Simulation summary

formula; symmetry; system; functional; lowest optical phonon frequency at Γ (imaginary shown as negative) [cm-1]
trigonal AlCaGe2In; P3m1, no. 156; on the lattice of SrInAlGe2; MACE-MPA-0 (machine-learned potential); 56.23
TaRhCoZn; I-4m2; at 20 GPa; PBEsol; 167.8